{"formula": "otherwise Cl-covered Si(001)-2×1", "case": "reaction SiH2Cl2(g) → SiHCl2* + H* (dissociative adsorption) at the two atoms of one dimer (bare Si and bare Si), 2.36 nm² cell", "xc": "HSE06-D3(BJ)//r²SCAN+rVV10 with a ωB97M-V cluster correction", "remark": "r2SCAN+rVV10 missed its lab check on barriers", "transition-state energy relative to the adsorbed state [eV]": 0.57, "relative energy of the transition state (zero = separated reactants) [eV]": -0.23, "E_a,rev [eV]": 2.13, "energetic span δE, max(E_j − E_i) with state j after state i [eV]": 0.57}
{"formula": "amorphous SiO2 surface with an OH density of 4.1 nm⁻²", "case": "etch step (*O)2SiF2 + HF(g) → (*O)SiF3 + *OH (HF breaking the Si-O back bond; once the site has reacted with 1 HF), site with one Si atom initially bonded to two F (1.57, 1.58 Å) and two O (1.59, 1.61 Å), 1.45 nm² surface cell", "xc": "ωB97M-V//r²SCAN+rVV10 with a CCSD(T) cluster correction", "remark": "r2SCAN+rVV10 missed its lab check on barriers; one patch of a glass that a learned potential made; one site of one small amorphous model; the surface is metastable, as it has a lower form", "ΔE‡ relative to the adsorbed state [eV]": 1.53, "apparent activation barrier relative to the separated reactants [eV]": 0.94, "reverse reaction barrier [eV]": 1.54}
{"formula": "clean GaAs(001)-(2×4)β2", "case": "reaction AsH3(g) → AsH2* + H* (dissociative adsorption; AsH2 goes to the Ga atom and H to the As atom) at a threefold atom at the trench's edge and the dimer atom that it bears (bare Ga and bare As), 2.55 nm² surface cell", "xc": "rev-vdW-DF2//r²SCAN+rVV10", "remark": "r2SCAN+rVV10 missed its lab check on barriers", "transition-state energy relative to the adsorbed state [eV]": 1.01, "relative energy of the transition state (zero = separated reactants) [eV]": 0.50, "E_a,rev [eV]": 1.25}
{"formula": "bare Mo(110) surface", "case": "reaction Mo(C6H6)2 → C12H11Mo* + H* (by C-H scission) at a full inhibitor layer of acetic acid (bound by AcOH → C2H3O* + O* + ½ H2; 3.9 per nm²), less one molecule per cell,, 1.54 nm² supercell", "xc": "r²SCAN+rVV10", "remark": "not checked against measurements; a spectator ligand has slipped on or left its metal; an unconfirmed saddle; the inhibitors move aside, over an unknown barrier", "ΔE‡ (from the adsorbed state) [eV]": 0.07}
{"formula": "otherwise hydrogen-covered (0001) face of 4H-SiC with bilayer steps", "case": "reaction CH3* + H* → CH2* + H2(g) (elimination from an adsorbed fragment; the group's H leaves with the other site's H, and its C atom bonds to that site) at an atom of a step's edge and a top atom bonded to it (C-CH3 and Si-H), 2.62 nm² surface cell", "xc": "rev-vdW-DF2//r²SCAN+rVV10", "remark": "not checked against measurements", "activation energy [eV]": 3.41, "reverse reaction barrier relative to the adsorbed product state [eV]": 1.23}
{"formula": "a-Si3N4 with 4.3 NH2/nm² and 4.3 NH/nm²", "case": "reaction N-H* + SiPh(OMe)3 → N-SiPh(OMe)2* + MeOH (SiPh(OMe)3 = trimethoxy(phenyl)silane), 1.16 nm² supercell", "xc": "rev-vdW-DF2//r²SCAN+rVV10", "remark": "r2SCAN+rVV10 missed its lab check on barriers; its edge-sharing tetrahedra may be unusually reactive; one patch of a glass that a learned potential made; the adsorbed and transition states count from slightly different forms of the surface; the slab has a lower form", "ΔE‡ (from the adsorbed state) [eV]": 1.30}
{"formula": "amorphous HfO2 surface with an OH density of 6.7 nm⁻²", "case": "reaction C4H9S* + H2 → BuSH + H* at a full inhibitor layer of butanethiol (bound by BuSH + OH* → C4H9S* + H2O; 3.3 per nm²), 1.19 nm² supercell", "xc": "ωB97M-V//r²SCAN+rVV10", "remark": "r2SCAN+rVV10 missed its lab check on layers' densities and losses; one patch of a glass that a learned potential made", "ΔE‡ (from the adsorbed state) [eV]": 1.91, "ΔE_TS (vs. separated reactants) [eV]": 1.86, "E(adsorbed products) − E(separated reactants) [eV]": 1.68, "energy of the separated products relative to the separated reactants [eV]": 2.24, "desorption energy of the gaseous by-product [eV]": 0.57}
{"formula": "Cl-terminated Ge(001)-(2×1)", "case": "reaction GeH4(g) + Cl* → H* + GeH3Cl(g) (exchange with a surface group; the two bonds swap partners) at a surface Ge atom, 2.56 nm² surface cell", "xc": "ωB97M-V//r²SCAN+rVV10 with a CCSD(T) cluster correction", "remark": "not checked against measurements", "transition-state energy relative to the adsorbed state [eV]": 1.36, "relative energy of the transition state (zero = separated reactants) [eV]": 1.21, "reverse reaction barrier relative to the adsorbed product state [eV]": 1.61, "E_a,overall incl. desorption (largest energy increase from any state to a later one) [eV]": 1.36}